Compound, Symmetry, Functional, 450 nm reflectance [%], 550 nm reflectance [%], 633 nm reflectance [%], 650 nm reflectance [%]
Ag3Au2Zn4, C2/m, r2SCAN meta-GGA, 51, 77, 93, 94
Mg2Pd21P6, Fm-3m, r2SCAN meta-GGA, 44, 58, 60, 60
MoRhPdPt, P4mm, r2SCAN meta-GGA, 68, 69, 69, 69
LaNiIrSnP, P4/nmm, r2SCAN meta-GGA, 44, 52, 54, 54
Y2Cu3ZnGe4, P-4m2, r2SCAN meta-GGA, 53, 53, 54, 53
SrSn5, Immm, r2SCAN meta-GGA, 72, 74, 76, 76
La2Ru3Al, P63/mmc, r2SCAN meta-GGA, 57, 63, 61, 61
Ba2Pd4In3Sn, P-4m2, r2SCAN meta-GGA, 40, 69, 72, 72